When FeSi [P6<sub>3</sub>/mmc, hexagonal] is calculated with MACE-MPA-0 (machine-learned potential), the energy difference ΔE with respect to the P213 phase is 729.3 meV per atom.